Computed values

With r2SCAN+rVV10, we obtain for SnGe2Te4 (space group C2/m, monoclinic) a nearest neighbours (Ge–Te) of 2.82 Å and a nearest neighbours (Sn–Te) of 3.01 Å.
With r2SCAN with spin–orbit coupling, we obtain for TlHgPF6 (space group Cm, monoclinic) a r2SCAN gap with the coupling of 2.28 eV.